Calculated properties

We ran r2SCAN ΔSCF on r2SCAN+rVV10 geometries on an O atom (in a molecule with no bond to the surface; bonded to C; accepting 2 H bonds from O) of intact adsorbed acetic acid on amorphous SiO$_2$ surface with OH at an areal density of 4.1 nm⁻² (coverage 0.69 per nm²) (remark: its lab check passed, but had no case like this; one small patch, and a learned potential made the glass; the surface is metastable, as it has a lower form) and found that its core-level O 1s binding energy (from the vacuum level of the adsorbate-free surface, calibrated to one measured line) is 538.35 eV, its core-level O 1s binding-energy shift (relative to the substrate's own line) is 0.14 eV, its initial-state part of the O 1s shift (relative to the substrate's own line) is 0.03 eV and its final-state (screening) part of the O 1s shift (relative to the substrate's own line) is 0.11 eV.

We ran DFT (LDA) on cation-deficient wurtzite ZnO with 2.08% of cation sites vacant to compensate Hf on 2.08% of cation sites (stress-free, one quasi-random Zn46HfO48 cell) (remark: not checked against measurements) and found that its static permittivity perpendicular to c (at fixed strain) is 9.49 and its static permittivity along c (at fixed strain) is 10.72.

When interstitial H in a stack of amorphous Al2O3 between W(110) electrodes with 6.2 more O per nm² (3.8 Å inside the electrode from interface 1, 8.8×10¹³ per cm²) is calculated with DFT-PBEsol (remark: one site in one model; not checked against measurements), the formation energy at the electrode's Fermi level (against H2 molecules) is 0.59 eV.

We ran LAK on r2SCAN geometries on Ti-doped InGaZnO$_4$ (R3m, 11.1% of Ga sites substituted, 1.4×10²¹ cm⁻³) (crystal with Ga and Zn in separate layers, periodic array of neutral dopants, at the undoped r2SCAN lattice, no spin-orbit coupling) (remark: the same calculation in HSE06 missed its lab check; the mass is rough, as the band is strongly mixed) and found that its optical effective mass of the electrons is 0.595 m_e and its unscreened plasma energy is 1.78 eV.

When a Ga atom (bonded to 4 O at 1.81 to 1.90 Å) (the lower in coupling of 2 such) in a-InGaZnO$_4$ (defect-free, quenched sample 5) is calculated with HSE06 on r2SCAN geometries (remark: such values missed their lab check; a learned potential made the glass), the quadrupole coupling C_Q of ⁷¹Ga is -14.1 MHz.

When vacancy-mediated Ge diffusion on the Co sublattice in hcp cobalt in P6$_3$/mmc, hexagonal (path: the lowest for long-range travel) is calculated with DFT-PBEsol (remark: a rival form or path lies close; the same calculation in RPBE missed its lab check), the lowest principal value of the saddle's elastic dipole less the ground state's orientation average (positive if it expands the crystal) is -2.3 eV, the middle principal value of the saddle's elastic dipole less the ground state's orientation average (positive if it expands the crystal) is 2.5 eV and the highest principal value of the saddle's elastic dipole less the ground state's orientation average (positive if it expands the crystal) is 6.9 eV.

When the reaction [C4H11N]* + HfCl4 → [C4H11N]·HfCl4* at a full inhibitor layer of butylamine (bound by BuNH2 → C4H11N*; 1.7 per nm²) on NH$_2$/NH-terminated amorphous Si$_3$N$_4$ (4.3 NH$_2$/nm², 4.3 NH/nm²) (1.16 nm² cell) is calculated with optB88-vdW//r2SCAN+rVV10 (remark: not checked against measurements; its edge-sharing tetrahedra may be unusually reactive; one patch of a glass that a learned potential made; the reference layer relaxed to a lower form; the slab has a lower form), the reaction energy (from the separated reactants to the adsorbed products) is -1.62 eV.

We ran optB88-vdW//rev-vdW-DF2 on the reaction Al(Me-amd)I2* → AlI2* + Me-amd* on Al-terminated θ-CuAl2(001) (Me-amd: N,N'-dimethylacetamidinate) (remark: this method puts whole depositions too far uphill) and found that its reaction energy (each species adsorbed separately) is -0.11 eV.

We ran HSE06 on r2SCAN+rVV10 geometries on ZrO$_2$ (tetragonal, P42/nmc) with [Si] = 12.5% of cation sites and the dopants filling consecutive cation planes normal to the FE-phase a axis one by one (stress-free, Zr28Si4O64 cell) (remark: the same calculation in r2SCAN+rVV10 missed its lab check; the tetragonal cell is distorted, and is tetragonal only on average) and found that its energy relative to the polar Pca21 phase is -58.3 meV per formula unit.

We ran transition-state theory on r2SCAN+rVV10 on the reaction HfCp(NMe2)3 → Hf(C5H5)(NMe2)2* + NMe2* (HfCp(NMe2)3 = (cyclopentadienyl)tris(dimethylamido)hafnium) at a full inhibitor layer of CF3COOH (bound by CF3COOH → C2O2F3* + ½ H2; 6.3 per nm²), less one molecule per cell, on pristine Ru(0001) (1.57 nm² cell, gas at 10 Pa) (remark: not checked against measurements; an unconfirmed saddle; the adsorbed precursor is ionized, so this holds only at about one per cell; the inhibitors move aside, over an unknown barrier; the product can fall back, so it assumes a further step that takes 1 s; with estimated vibrations) and found that its log10 of the net rate per site in s⁻¹, ignoring competing reactions (150 °C) is -27.3, its log10 of the net rate per site in s⁻¹, ignoring competing reactions (250 °C) is -26.0 and its log10 of the net rate per site in s⁻¹, ignoring competing reactions (350 °C) is -25.1.

We ran ωB97M-V without VV10//ωB97X-D3(BJ) on gaseous Rh(Me-amd)(C2H4) (name: (N,N'-dimethylacetamidinato)(ethylene)rhodium) and found that its dipole moment is 2.50 D.

We ran r2SCAN+rVV10 on the etch step Br2(g) → Br (on 1 O) + Br (on 1 Ti) (Br2 breaking its Br-Br bond) on bare rutile TiO2(110) (1.15 nm² cell) (remark: not checked against measurements; sensitive to the slab's thickness) and found that its adsorption energy before reaction (negative if bound) is -0.69 eV and its reaction energy (from the separated reactants to the product) is -0.40 eV.